## a-Ta$_3$N$_5$, one N2 molecule, static geometry at the minimum-energy site of one simulation cell, centre 2.44 Å from the closest atom of the guest-free glass, closest contact N···Ta = 2.23 Å
r²SCAN+rVV10 results
remark: a learned potential made the glass; bonds of the glass change; for the intact gas, which may also react with the glass
ω$_{harm}$ of the guest (highest mode, fixed host): 2340 1/cm
2nd largest harmonic wavenumber of the guest species with the host immobilized: 390 1/cm
harmonic vibrational frequency of the guest's 3rd highest mode with the glass atoms frozen: 330 1/cm
4th highest harmonic normal-mode frequency of the gas species with the glass network fixed: 280 1/cm
5th highest harmonic normal-mode frequency of the gas species with the glass network fixed: 260 1/cm
6th highest harmonic normal-mode frequency of the gas species with the glass network fixed: 190 1/cm

## BOC(CF$_3$)(CHC(CF$_3$)(O)) adsorbed on the Ir (100) facet
rev-vdW-DF2 results
remark: this method missed its lab check
formation energy referenced to gas-phase BH$_3$, H$_2$O, CH$_4$, HF and H$_2$: 5.41 eV

## 4H-SiC [P6$_3$mc, no. 186], Be$_\text{Si}$-Ti$_\text{Si}$ pair, hk configuration on Si sites, total magnetic moment 2 μ_B for q = 0 and 1 μ_B for q = -1
HISS results
remark: the spin is unsure
configuration coordinate displacement ΔQ for the 0/-1 transition: 1.11 amu^½ Å
peak atomic displacement for the 0/-1 charge-state pair: 0.24 Å

## C [Fd-3m], Be on C's site next to O on C's site, in its lowest form at each charge
HSE06 hybrid DFT results
lowest principal value of the force dipole tensor at defect charge q = 0 (positive when it dilates the crystal): 7.5 eV
second-largest principal component of the elastic dipole tensor for charge state 0 (positive if the defect expands the lattice): 13.8 eV
largest eigenvalue of the defect force-dipole tensor at charge 0 (positive when the defect expands the lattice): 13.8 eV

## reaction Cu(cod)* → Cu* + cod* on Al/Cu-terminated θ-CuAl2(101), cod: 1,5-cyclooctadiene
r²SCAN+rVV10//rev-vdW-DF2 results
remark: the same calculation in rev-vdW-DF2 missed its lab check; the saddle has no imaginary mode on a rigid slab; an earlier saddle may be higher
activation energy (E$_a$) relative to the adsorbed reactant state: 0.15 eV

## H-passivated Ge(001)-(2×1), reaction SiHCl3(g) + H* → SiHCl2* + HCl(g) (exchange with a surface group; the two bonds swap partners) at a surface Ge atom, lateral cell area of 2.56 nm²
RPBE//r²SCAN+rVV10 results
remark: not checked against measurements
transition-state energy relative to the adsorbed state: 1.93 eV
transition state energy with respect to the isolated reactants: 2.35 eV
backward barrier from the adsorbed products: 1.29 eV
ΔE‡_overall, largest rise from any state to a subsequent one, desorption step included: 2.35 eV

## amorphous mixed oxide of indium, gallium and zinc in the atomic proportions 4:1:1, Ga atom (neighbours O at 1.87, 1.90, 1.92 and 2.01 Å; H at 1.78 Å; nearest metal Ga at 3.13 Å; 1.78 Å from the defect) at an O vacancy with one H 4.2 Å away (charge -1; as H on metal; the missing O was bonded to 1 In and 2 Ga; the metals nearest to the vacant site are Zn at 1.7 Å, In at 1.8 Å, In at 2.3 Å, In at 2.4 Å and Ga at 3.5 Å)
HSE06 ΔSCF on r²SCAN geometries results
remark: not checked against measurements; a learned potential made the glass; metals trap two of the electrons, and in HSE06 such forms are almost never as stable as charge +1; without the cell's charged background, about 0.2 eV higher per unit of positive charge
Ga 2p binding energy relative to the average for gallium in the defect-free film: -0.08 eV

## Ta$_2$C [P-3m1, no. 164], zinc interstitial migration
r2SCAN meta-GGA results
remark: not checked against measurements
migration barrier within the (001) plane: 3.60 eV
upper limit on the migration energy for diffusion in all three dimensions: 4.37 eV
formation energy of the highest transition state for Zn migration, referenced to bulk Zn: 8.46 eV

## a-HfO$_2$ functionalized with OH at 6.7 groups/nm², W atom (in Cl5W; bonded to 5 Cl, and to O of the surface) of reacted WCl6 (split into Cl5W (on Hf and O) and Cl (on Hf)), adsorbed at a surface density of 0.84 × 10¹⁴ per cm²
r²SCAN on r²SCAN+rVV10 geometries results
remark: one small patch, and a learned potential made the glass; other products may be lower
Bader effective charge of tungsten in the ground state: 2.60 e

## AlI$_3$ on Al/Ir-terminated IrAl(110) with 3.9 preadsorbed Al atoms/nm², lateral cell area: 1.02 nm²
optB88-vdW//rev-vdW-DF2 results
remark: the same calculation in rev-vdW-DF2 missed its lab check on clean surfaces; it may split as it lands
adsorption energy E$_{ads}$ (negative = bound): -2.52 eV
change in adsorbate binding energy from the clean surface (positive = weakened, negative = strengthened): 0.67 eV

## HF$_2$⁻(aq) cleavage of the Si-C linkage of SiF$_3$-CH=CH$_2$, a cluster representing a low-k film as made or after plasma, plus 3 explicit H2O, etchant conc. 1 M, proceeding associatively
ωB97M-V/C-PCM//B3LYP-D4 results
remark: this method missed its lab check; the change with temperature is unreliable
log10(k$_{Eyring}$/s⁻¹) per bond at 80 °C with 1 mol/L etchant: -1.0

## a-GaZnO (Ga:Zn = 5:1), O atom (bonded to 3 Ga; 2.89 Å from the defect) at an O vacancy holding one H (charge -1; as H on metal; the missing O was bonded to 2 Ga and 1 Zn; nearest metals Ga at 1.6 Å, Ga at 1.6 Å, Zn at 2.3 Å, Ga at 2.9 Å and Ga at 3.1 Å)
r2SCAN meta-GGA results
remark: such values missed their lab check; a learned potential made the glass; metals trap two of the electrons
¹⁷O quadrupole coupling constant (C_Q): 6.21 MHz
quadrupolar asymmetry: 0.13

## amorphous In-Ga-Zn oxide (In:Ga:Zn = 3:1:1), O vacancy (charge +2)
r2SCAN meta-GGA results
remark: not checked against measurements; a learned potential made the glass; with the core hole its sign may differ; some sites aren't minima in HSE06; some sites include a lasting rearrangement of the glass
1σ scatter of initial-state O 1s core-level binding-energy shifts over 34 sites, each averaged over the O within 4 Å of the defect, with respect to the same atoms in the defect-free structure: 0.10 eV

## Pd occupying a single Al vacancy 2.7 Å below the γ-TiAl(110) surface with Al termination, indexing convention: 4 atoms per unit cell
rev-vdW-DF2 results
remark: this method missed its lab check on pure metals
substitution energy of Pd for Al relative to bulk Pd and bulk Al: -0.44 eV
segregation energy relative to the equivalent site 5.5 Å below the surface (negative if this site is favored): -0.09 eV

## Ge:V (Fd-3m, 3.12 at.% substitutional, N_V = 1.4×10²¹ cm⁻³), neutral dopants on a regular lattice, r2SCAN cell of the dopant-free crystal, SOC off, L valley used for the CBM
LAK on r²SCAN geometries results
remark: not checked against measurements
mean energy of the minority-spin V d level in the conduction band above the valence band edge: 2.38 eV
E$_{min}$ − E$_{VBM}$ of the minority-spin V d level in the conduction band: 1.37 eV
E$_{top}$(V d, minority spin, in CB) − E$_{VBM}$: 3.70 eV
occupancy of the minority-spin V d level in the conduction band: 0.0 %
V weight of the minority-spin V d level in the CB: 37 %

## 1 ML H(fcc)/Ru(0001), S atom (in a molecule with no bond to the surface; bonded to H and C) of intact adsorbed HexSH, adsorbed at a surface density of 0.99 × 10¹⁴ per cm²
r²SCAN+rVV10 results
d_S-H: 1.35 Å
d_S-C: 1.82 Å
height h above the top non-H atom of the adsorbate-free slab: 3.7 Å